DFT results

HSE06 gives the titanium interstitial in SiN1.333 glass (remark: this method missed its lab check in oxides; a learned potential made the glass; only 2 of 6 sites gave a value) a standard deviation of the site distribution of vertical levels for the +2 to +1 transition, referenced to the valence band top of 0.09 eV.